Computed values

r²SCAN+rVV10 and r²SCAN run on HgSnS [P3m1] finished: largest longitudinal e = 0.63 C/m², largest longitudinal d = 62.5 pC/N, size of hydrostatic d = 25.5 pC/N, largest longitudinal g = 458 mV m/N, largest thickness coupling k2 = 18.1 %, largest shear thickness coupling k2 = 20.1 %
DFT-r2SCAN run on Sr2(SO3)(SO4) [Cm] finished: largest longitudinal e = 0.29 C/m², size of hydrostatic d = 5.1 pC/N, largest thickness coupling k2 = 2.0 %
DFT-r2SCAN run on MgSc2SnO6 [R3] finished: largest longitudinal e = 0.35 C/m², largest longitudinal d = 1.0 pC/N, largest shear d = 2.4 pC/N, size of hydrostatic d = 2.0 pC/N, largest longitudinal g = 8.4 mV m/N, largest thickness coupling k2 = 0.4 %
r²SCAN+rVV10 and r²SCAN run on silver dicyanamide [P3121] finished: largest longitudinal e = 0.03 C/m², size of hydrostatic d = 0.0 pC/N, largest thickness coupling k2 = 0.0 %, largest shear thickness coupling k2 = 0.4 %, largest clamped film e31f = 0.05 C/m², largest harvesting figure = 0.1 GPa
DFT-r2SCAN run on aluminum monoxycarbide [P-4m2] finished: largest longitudinal e = 0.36 C/m², largest longitudinal d = 1.3 pC/N, largest shear d = 4.3 pC/N, size of hydrostatic d = 0.0 pC/N, largest longitudinal g = 13.3 mV m/N, largest thickness coupling k2 = 0.4 %
r²SCAN+U and HSE06 run on Ni2Fe3P6TeO24 [R3] finished: largest longitudinal e = 0.27 C/m², largest longitudinal d = 1.6 pC/N, largest shear d = 3.1 pC/N, size of hydrostatic d = 2.0 pC/N, largest longitudinal g = 17.8 mV m/N, largest thickness coupling k2 = 0.6 %
DFT-r2SCAN run on LiNdTi2O6 [Pmc21] finished: largest longitudinal e = 3.99 C/m², largest longitudinal d = 31.5 pC/N, largest shear d = 61.9 pC/N, size of hydrostatic d = 17.5 pC/N, largest longitudinal g = 88.2 mV m/N, largest thickness coupling k2 = 28.1 %
DFT-r2SCAN run on Y3NbO7 [C2221] finished: largest longitudinal e = 0.25 C/m², largest longitudinal d = 1.8 pC/N, largest shear d = 9.1 pC/N, size of hydrostatic d = 0.0 pC/N, largest longitudinal g = 7.5 mV m/N, largest thickness coupling k2 = 0.1 %
r²SCAN+rVV10 and r²SCAN run on Nb3TeI7 [P3m1] finished: largest longitudinal e = 0.25 C/m², largest longitudinal d = 8.3 pC/N, largest shear d = 7.8 pC/N, size of hydrostatic d = 6.7 pC/N, largest longitudinal g = 121 mV m/N, largest thickness coupling k2 = 2.9 %
r²SCAN+rVV10 and r²SCAN run on MgCd4S5 [I-4] finished: largest longitudinal e = 0.39 C/m², largest longitudinal d = 7.7 pC/N, largest shear d = 13.4 pC/N, size of hydrostatic d = 0.0 pC/N, largest longitudinal g = 99.5 mV m/N, largest thickness coupling k2 = 2.2 %
DFT-r2SCAN run on RuSeS [Pmn21] finished: largest longitudinal e = 0.20 C/m², largest longitudinal d = 0.6 pC/N, largest shear d = 0.8 pC/N, size of hydrostatic d = 0.5 pC/N, largest longitudinal g = 3.0 mV m/N, largest thickness coupling k2 = 0.1 %
r²SCAN+U and HSE06 run on Ni2GaSbO6 [R3] finished: largest longitudinal e = 0.73 C/m², largest longitudinal d = 3.7 pC/N, largest shear d = 7.1 pC/N, size of hydrostatic d = 1.4 pC/N, largest longitudinal g = 37.9 mV m/N, largest thickness coupling k2 = 1.7 %
DFT-r2SCAN run on lithium calcium silicate [I-42m] finished: largest longitudinal e = 0.89 C/m², largest longitudinal d = 7.2 pC/N, largest shear d = 25.2 pC/N, size of hydrostatic d = 0.0 pC/N, largest longitudinal g = 79.4 mV m/N, largest thickness coupling k2 = 4.9 %
DFT-r2SCAN run on Ag2GeS3 [Cmc21] finished: largest longitudinal e = 0.22 C/m², largest longitudinal d = 6.1 pC/N, largest shear d = 14.1 pC/N, size of hydrostatic d = 2.3 pC/N, largest longitudinal g = 65.3 mV m/N, largest thickness coupling k2 = 0.7 %
r²SCAN and HSE06 run on BaAgZnF6 [C2] finished: largest longitudinal e = 0.50 C/m², size of hydrostatic d = 3.8 pC/N
r²SCAN+rVV10 and r²SCAN run on BaGa2Se4 [I422] finished: largest longitudinal e = 0.00 C/m², largest longitudinal d = 0.0 pC/N, largest shear d = 6.5 pC/N, size of hydrostatic d = 0.0 pC/N, largest longitudinal g = 0.0 mV m/N, largest thickness coupling k2 = 0.0 %
DFT-r2SCAN run on Nd2Be2SiO7 [P-421m] finished: largest longitudinal e = 0.46 C/m², largest longitudinal d = 2.6 pC/N, largest shear d = 4.7 pC/N, size of hydrostatic d = 0.0 pC/N, largest longitudinal g = 27.9 mV m/N, largest thickness coupling k2 = 0.8 %
r²SCAN+U and HSE06 run on SrFeRuO6 [P312] finished: largest longitudinal e = 0.10 C/m², largest longitudinal d = 0.5 pC/N, largest shear d = 2.7 pC/N, size of hydrostatic d = 0.0 pC/N, largest longitudinal g = 2.5 mV m/N, largest thickness coupling k2 = 0.0 %
DFT-r2SCAN run on Zn2GaPN4 [I-4] finished: largest longitudinal e = 0.55 C/m², largest longitudinal d = 1.9 pC/N, largest shear d = 3.4 pC/N, size of hydrostatic d = 0.0 pC/N, largest longitudinal g = 20.7 mV m/N, largest thickness coupling k2 = 0.9 %
r²SCAN+U and PBEsol+U run on Sr3TiMo2O9 [C2] finished: largest longitudinal e = 0.73 C/m², largest longitudinal d = 2.6 pC/N, largest shear d = 4.5 pC/N, size of hydrostatic d = 2.0 pC/N, largest longitudinal g = 8.5 mV m/N, largest thickness coupling k2 = 0.5 %
DFT-r2SCAN run on BiZn2SbO6 [R3] finished: largest longitudinal e = 2.16 C/m², largest longitudinal d = 26.2 pC/N, largest shear d = 22.4 pC/N, size of hydrostatic d = 18.8 pC/N, largest longitudinal g = 50.2 mV m/N, largest thickness coupling k2 = 8.7 %
DFT-r2SCAN run on YAgCr2O8 [I-4] finished: largest longitudinal e = 0.07 C/m², largest longitudinal d = 0.7 pC/N, largest shear d = 3.2 pC/N, size of hydrostatic d = 0.0 pC/N, largest longitudinal g = 5.2 mV m/N, largest thickness coupling k2 = 0.0 %
DFT-r2SCAN run on LiZnPO4 [Pna21] finished: largest longitudinal e = 0.18 C/m², largest longitudinal d = 2.3 pC/N, largest shear d = 4.2 pC/N, size of hydrostatic d = 0.4 pC/N, largest longitudinal g = 44.8 mV m/N, largest thickness coupling k2 = 0.6 %
r²SCAN+rVV10 and r²SCAN run on Ga4SnSe7 [Pc] finished: largest longitudinal e = 0.11 C/m², largest longitudinal d = 5.4 pC/N, largest shear d = 9.8 pC/N, size of hydrostatic d = 1.2 pC/N, largest longitudinal g = 28.7 mV m/N, largest thickness coupling k2 = 0.1 %
DFT-r2SCAN run on cobalt antimony sulfide [P213] finished: largest longitudinal e = 0.11 C/m², largest longitudinal d = 0.7 pC/N, largest shear d = 1.2 pC/N, size of hydrostatic d = 0.0 pC/N, largest longitudinal g = 2.9 mV m/N, largest thickness coupling k2 = 0.0 %
DFT-r2SCAN run on Hf2Pd2InSb [I-42d] finished: largest longitudinal e = 0.13 C/m², largest longitudinal d = 0.9 pC/N, largest shear d = 1.7 pC/N, size of hydrostatic d = 0.0 pC/N, largest longitudinal g = 4.7 mV m/N, largest thickness coupling k2 = 0.0 %
r²SCAN+U and PBEsol+U run on Ni2GaS3 [Cc] finished: largest longitudinal e = 0.45 C/m², largest longitudinal d = 8.2 pC/N, largest shear d = 13.4 pC/N, size of hydrostatic d = 2.1 pC/N, largest longitudinal g = 64.4 mV m/N, largest thickness coupling k2 = 1.4 %
DFT-r2SCAN run on zinc-blende BeSe [F-43m] finished: largest longitudinal e = 0.31 C/m², largest longitudinal d = 2.2 pC/N, largest shear d = 3.8 pC/N, size of hydrostatic d = 0.0 pC/N, largest longitudinal g = 32.3 mV m/N, largest thickness coupling k2 = 0.8 %
r²SCAN+rVV10 and r²SCAN run on zirconium disulfide [P63mc] finished: largest longitudinal e = 0.03 C/m², largest longitudinal d = 3.7 pC/N, largest shear d = 9.9 pC/N, size of hydrostatic d = 0.7 pC/N, largest longitudinal g = 16.1 mV m/N, largest thickness coupling k2 = 0.0 %
DFT-r2SCAN run on Ca4BiAsO [I4mm] finished: largest longitudinal e = 0.69 C/m², largest longitudinal d = 9.0 pC/N, largest shear d = 8.5 pC/N, size of hydrostatic d = 5.3 pC/N, largest longitudinal g = 66.0 mV m/N, largest thickness coupling k2 = 4.1 %
r²SCAN+rVV10 and r²SCAN run on CuC6N2H4SCl [Ima2] finished: largest longitudinal e = 0.23 C/m², size of hydrostatic d = 7.9 pC/N, largest thickness coupling k2 = 4.7 %, largest clamped film e31f = 0.15 C/m², largest harvesting figure = 0.54 GPa
r²SCAN+rVV10 and r²SCAN run on WMoSeS3 [P3m1] finished: largest longitudinal e = 0.00 C/m², largest longitudinal d = 0.1 pC/N, largest shear d = 0.1 pC/N, size of hydrostatic d = 0.1 pC/N, largest longitudinal g = 1.5 mV m/N, largest thickness coupling k2 = 0.0 %